When a single Pt adatom at a B step (with a triangular microfacet) of Rh(111) is calculated with transition-state theory on RPBE with PBEsol's prefactor (remark: the same calculation in r2SCAN+rVV10 missed its lab check on barriers; the prefactor is assumed, and may be tenfold off), the exchange-mediated step-descent rate per path, 25 °C is 15000 s⁻¹, the exchange-mediated step-descent rate per path, 100 °C is 590000 s⁻¹, the exchange-mediated step-descent rate per path, 250 °C is 4.1e+07 s⁻¹ and the exchange-mediated step-descent rate per path, 400 °C is 4.2e+08 s⁻¹.

We ran transition-state theory on RPBE with r2SCAN+rVV10's prefactor on an isolated Ag adatom at the B-type step (triangular microfacet) on Al(111) (remark: the same calculation in r2SCAN+rVV10 missed its lab check on barriers; the prefactor is assumed, and may be tenfold off; only a scale, as the barrier is under 3 kT) and found that its exchange-mediated step-descent rate per path, 250 °C is 9.6e+10 s⁻¹ and its exchange-mediated step-descent rate per path, 400 °C is 1.8e+11 s⁻¹.

We ran transition-state theory on r2SCAN+rVV10 on an isolated Ni adatom at the B-type step (triangular microfacet) on Au(111) (remark: this method missed its lab check on barriers; the adatom is metastable, as it's lower once it enters or rearranges the surface; the prefactor is assumed, and may be tenfold off; only a scale, as the barrier is under 3 kT) and found that its exchange-mediated step-descent rate per path, 250 °C is 1.5e+11 s⁻¹ and its exchange-mediated step-descent rate per path, 400 °C is 2.5e+11 s⁻¹.

When a lone Sb adatom at a square-microfaceted A step on Ni(111) is calculated with transition-state theory on RPBE (remark: the same calculation in r2SCAN+rVV10 missed its lab check on barriers; the prefactor is assumed, and may be tenfold off), the exchange-mediated step-descent rate per path, 25 °C is 3.4e+06 s⁻¹, the exchange-mediated step-descent rate per path, 100 °C is 4.6e+07 s⁻¹, the exchange-mediated step-descent rate per path, 250 °C is 9.3e+08 s⁻¹ and the exchange-mediated step-descent rate per path, 400 °C is 4.9e+09 s⁻¹.